DFT results

Crystal & Case & Functional & Remark & Result \\
\hline
reaction RhCp(CO)2* → RhCp(CO)* + CO* on Rh(211) & - & harmonic transition-state theory on RPBE//rev-vdW-DF2 & a bond is so stretched that an adsorbate may be little more than its pieces; the path may not begin at the reactant's pose; it probably has a faster way to split & log10 of the forward rate constant in s⁻¹ (200 °C) 11.6; log10 of the forward rate constant in s⁻¹ (300 °C) 11.9; log10 of the forward rate constant in s⁻¹ (400 °C) 12.1 \\
the reaction Al(CH3)2* + RuCl2(CO)3* → Al(CH3)2Cl* + RuCl(CO)3* on Al/Ru-terminated RuAl(110) & - & harmonic transition-state theory on RPBE//rev-vdW-DF2 & the saddle is only one stage's, and another may be higher; the barrier may be too low, as DFT didn't follow the whole path; the barrier may be far too high, as the path may not begin at the reactant's lowest pose; DFT didn't follow the whole path & log10 of the forward rate constant in s⁻¹ (200 °C, per site at unit coverages) -14.7; log10 of the forward rate constant in s⁻¹ (300 °C, per site at unit coverages) -10.2; log10 of the forward rate constant in s⁻¹ (400 °C, per site at unit coverages) -7.0; log10 of the backward rate constant in s⁻¹ (300 °C, per site at unit coverages) -13.4 \\
reaction SiH3N(CH3)2* → N(CH3)2* + SiH3* on Si-terminated C54-TiSi2(111) precovered with 3.9 (Cp) per nm² & 1.82 nm² surface supercell & harmonic transition-state theory on rev-vdW-DF2 & this method missed its lab check on clean surfaces' barriers; it may split as it lands; the layer has a lower arrangement that the search missed; the surface itself rearranges; the layer rearranges into a higher form than its reference, and a lower one may exist; getting through the layer probably has a higher barrier; may be too fast, as any rise to the separated fragments isn't counted & log10 of the forward rate constant in s⁻¹ (200 °C) -1.3; log10 of the forward rate constant in s⁻¹ (300 °C) 0.6; log10 of the forward rate constant in s⁻¹ (400 °C) 1.9 \\
the reaction CH3C(O)2CHC(CH2)O* → CH3C(O)2CHC(CH)O* + H* on Ir(100) & - & harmonic transition-state theory on optB88-vdW//rev-vdW-DF2 & the same calculation in rev-vdW-DF2 missed its lab check on barriers & log10 of the forward rate constant in s⁻¹ (200 °C) 6.7; log10 of the forward rate constant in s⁻¹ (300 °C) 7.8; log10 of the forward rate constant in s⁻¹ (400 °C) 8.6; log10 of the backward rate constant in s⁻¹ (300 °C, per site at unit coverages) 7.0 \\
reaction CO* → C* + O* on Si-terminated TaSi2(10-12) precovered with 5.9 O per nm² & 1.53 nm² surface supercell & harmonic transition-state theory on optB88-vdW//rev-vdW-DF2 & the same calculation in rev-vdW-DF2 missed its lab check on clean surfaces' barriers; the surface itself rearranges; the barrier may be too high, as the path starts above the reactants' lowest state & log10 of the forward rate constant in s⁻¹ (200 °C) -1.9; log10 of the forward rate constant in s⁻¹ (300 °C) 0.5; log10 of the forward rate constant in s⁻¹ (400 °C) 2.2; log10 of the backward rate constant in s⁻¹ (300 °C, per site at unit coverages) -12.8 \\
reaction Ni(dmap)2* → Ni(dmap)* + dmap* on Al/Ni-terminated NiAl(110) precovered with 4.9 C2H5 per nm² & 1.64 nm² cell, dmap: 1-dimethylamino-2-propoxide & harmonic transition-state theory on optB88-vdW//rev-vdW-DF2 & the same calculation in rev-vdW-DF2 missed its lab check on clean surfaces' barriers; the layer rearranges into a higher form than its reference, and a lower one may exist; the saddle is mainly another motion than the bond's breaking; may be too fast, as any rise to the separated fragments isn't counted; DFT didn't follow the whole path & log10 of the forward rate constant in s⁻¹ (200 °C) 3.4; log10 of the forward rate constant in s⁻¹ (300 °C) 5.0; log10 of the forward rate constant in s⁻¹ (400 °C) 6.2 \\
reaction Ru(CH3)Cp(CO)2* → Ru(CH2)Cp(CO)2* + H* on Ru(0001) precovered with 7.5 CO per nm² & 1.59 nm² surface supercell & harmonic transition-state theory on optB88-vdW//rev-vdW-DF2 & the same calculation in rev-vdW-DF2 missed its lab check on clean surfaces' barriers; may be too fast, as any rise to the separated fragments isn't counted & log10 of the forward rate constant in s⁻¹ (200 °C) 8.4; log10 of the forward rate constant in s⁻¹ (300 °C) 9.1; log10 of the forward rate constant in s⁻¹ (400 °C) 9.6; log10 of the reaction probability per collision from the gas (300 °C, if the layer doesn't block it) 0.0 \\
the reaction CHC* → C2* + H* on Mo/Si-terminated tetragonal MoSi2(110) & - & harmonic transition-state theory on RPBE//rev-vdW-DF2 & - & log10 of the forward rate constant in s⁻¹ (200 °C) 2.8; log10 of the forward rate constant in s⁻¹ (300 °C) 4.7; log10 of the forward rate constant in s⁻¹ (400 °C) 6.0; log10 of the backward rate constant in s⁻¹ (300 °C, per site at unit coverages) 5.8 \\
SiH$_{3}$N(CH$_{3}$)$_{2}$* → SiH$_{2}$N(CH$_{3}$)$_{2}$* + H* on Cl-precovered, Si-terminated CoSi$_{2}$(111) (9.0 Cl/nm²) & 1.12 nm² surface supercell & harmonic transition-state theory on rev-vdW-DF2 & this method missed its lab check on clean surfaces' barriers; the surface itself rearranges; the layer rearranges into a higher form than its reference, and a lower one may exist; may include a further rebuilding of the surface; may be too fast, as any rise to the separated fragments isn't counted & log10 of the forward rate constant in s⁻¹ (200 °C) -1.1; log10 of the forward rate constant in s⁻¹ (300 °C) 1.1; log10 of the forward rate constant in s⁻¹ (400 °C) 2.6; log10 of the reaction probability per collision from the gas (300 °C, if the layer doesn't block it) -11.7 \\
1,3-CHD* → cyclo[CH$_{2}$CHCHCHCHCH]* + H* on the Pt(111) surface & chd: 1,3-cyclohexadiene & harmonic transition-state theory on r2SCAN+rVV10//rev-vdW-DF2 & the same calculation in rev-vdW-DF2 missed its lab check on barriers & log10 of the forward rate constant in s⁻¹ (200 °C) 7.7; log10 of the forward rate constant in s⁻¹ (300 °C) 8.7; log10 of the forward rate constant in s⁻¹ (400 °C) 9.3; log10 of the backward rate constant in s⁻¹ (300 °C, per site at unit coverages) 3.5; log10 of the reaction probability per collision from the gas (300 °C) 0.0 \\
reaction Si$_{3}$H$_{8}$* → SiH$_{3}$SiH$_{2}$SiH$_{2}$* + H* on Si-terminated tetragonal WSi$_{2}$(112) precovered with 4.0 N(CH$_{3}$)$_{2}$ per nm² & 1.24 nm² surface supercell & harmonic transition-state theory on rev-vdW-DF2 & this method missed its lab check on clean surfaces' barriers & log10 of the forward rate constant in s⁻¹ (200 °C) 4.3; log10 of the forward rate constant in s⁻¹ (300 °C) 5.5; log10 of the forward rate constant in s⁻¹ (400 °C) 6.4; log10 of the backward rate constant in s⁻¹ (300 °C, per site at unit coverages) 1.7; log10 of the reaction probability per collision from the gas (300 °C, if the layer doesn't block it) -7.7 \\
reaction MoHCp(CO)3* → MoH(cyclo[CCHCHCHCH])(CO)3* + H* on Mo(110) precovered with 9.1 CO per nm² & 1.75 nm² surface supercell & harmonic transition-state theory on RPBE//rev-vdW-DF2 & the barrier may be too high, as the path starts above the reactants' lowest state; a lower path, on which other bonds change too, may exist; may be too fast, as any rise to the separated fragments isn't counted & log10 of the forward rate constant in s⁻¹ (200 °C) -19.4; log10 of the forward rate constant in s⁻¹ (300 °C) -13.6; log10 of the forward rate constant in s⁻¹ (400 °C) -9.6 \\
surface step Zr(C$_{2}$H$_{5}$)Br$_{3}$* → ZrBr$_{3}$* + C$_{2}$H$_{5}$* on Al-terminated ZrAl$_{3}$(110) with the D0₂₃ structure & - & harmonic transition-state theory on r2SCAN+rVV10//rev-vdW-DF2 & the same calculation in rev-vdW-DF2 missed its lab check on barriers & log10 of the forward rate constant in s⁻¹ (200 °C) 7.6; log10 of the forward rate constant in s⁻¹ (300 °C) 8.7; log10 of the forward rate constant in s⁻¹ (400 °C) 9.5; log10 of the backward rate constant in s⁻¹ (300 °C, per site at unit coverages) 11.6 \\
the reaction cyclo[CH(CH2CH3)CH2CH2CH2CH2]* → cyclo[C(CH2CH3)CH2CH2CH2CH2]* + H* on Al-terminated Ni2Al3(10-11) & - & harmonic transition-state theory on RPBE//rev-vdW-DF2 & the reactant is unbound in this method, so this means little & log10 of the forward rate constant in s⁻¹ (200 °C) -5.9; log10 of the forward rate constant in s⁻¹ (300 °C) -2.7; log10 of the forward rate constant in s⁻¹ (400 °C) -0.5 \\
CuI* decomposition to Cu* + I* over Al-terminated θ-CuAl$_{2}$ (001) pre-covered by 15.7 Al nm⁻² & 1.46 nm² surface supercell & harmonic transition-state theory on RPBE//rev-vdW-DF2 & the surface itself rearranges; it may split as it lands & log10 of the forward rate constant in s⁻¹ (200 °C) 12.1; log10 of the forward rate constant in s⁻¹ (300 °C) 12.1; log10 of the forward rate constant in s⁻¹ (400 °C) 12.1 \\
reaction Cu(P(CH3)3)(Cp)* → Cu(Cp)* + P(CH3)3* on Al/Cu-terminated η2-CuAl(001) (axes b < c < a) & - & harmonic transition-state theory on rev-vdW-DF2 & this method missed its lab check on barriers & log10 of the forward rate constant in s⁻¹ (200 °C) 11.2; log10 of the forward rate constant in s⁻¹ (300 °C) 11.4; log10 of the forward rate constant in s⁻¹ (400 °C) 11.6; log10 of the backward rate constant in s⁻¹ (300 °C, per site at unit coverages) 5.9; log10 of the reaction probability per collision from the gas (300 °C) 0.0 \\